{"compound": "Zr7Sn16TcO47F(111)", "space_group": "Cm, #8", "method": "DFT-r2SCAN", "specific surface energy [J/m^2]": 1.16}
{"compound": "CoZr16Br31", "space_group": "R3m, #160", "method": "r²SCAN+rVV10", "remark": "the magnetic order is undecided", "largest atom-resolved magnetic moment [μB]": 1.72, "magnetization [T]": 0.02, "energy change from FM to the most stable non-FM ordering [meV per magnetic atom]": 0.0}
{"compound": "keithconnite (Pd20Te7)", "method": "DFT-r2SCAN", "total magnetic moment per atom [μ_B/atom]": 0.00}
{"compound": "ScBC", "space_group": "P63/mmc", "system": "(11-24) surface", "method": "DFT-r2SCAN", "specific surface energy [J/m^2]": 1.98}
{"compound": "LiBaMgAlSiN4", "space_group": "P42", "system": "(110) surface", "method": "r²SCAN+rVV10", "specific surface energy [J/m^2]": 1.50}
{"compound": "Zn2InGaAl2Sn2N8", "space_group": "Pc, #7", "method": "DFT-HSE06", "computed electronic band gap [eV]": 2.14}
{"compound": "AlSbSi2As8Te6", "space_group": "R3", "system": "(0001) surface", "method": "r²SCAN+rVV10", "remark": "perhaps lowered by a distortion", "specific surface energy [J/m^2]": 1.54}
{"compound": "CaBi2O6", "space_group": "P-31m, #162", "method": "DD-r²SCANH with spin-orbit coupling", "offset of the lowest direct gap above the band gap computed with DD-r²SCANH [eV]": 0.17}
{"compound": "W3TcSi8", "space_group": "P4/mmm", "method": "DFT-r2SCAN", "formation energy [eV per atom]": -0.34}
{"compound": "Na4Li2PtAs4", "space_group": "P4/mnc", "method": "r²SCAN+rVV10", "bulk modulus B [GPa]": 52}
{"compound": "TiTa3Si2", "space_group": "Cmmm, #65", "method": "DFT-PBEsol", "modulus of rigidity [GPa]": 125, "Young's modulus E [GPa]": 311}
{"compound": "KBaSiTe3", "space_group": "C2/m, #12", "method": "DFT-r2SCAN", "formation energy [eV per atom]": -1.13}